Calculated properties

Within DFT-LDA, AlIn3SnO8 (Cm) (remark: doubtful: it includes the strain energy of another functional's geometry) is found to have an energy relative to the composition-weighted average of In4SnO8 and Al4SnO8 in their C2/m forms of 9.905 meV/atom.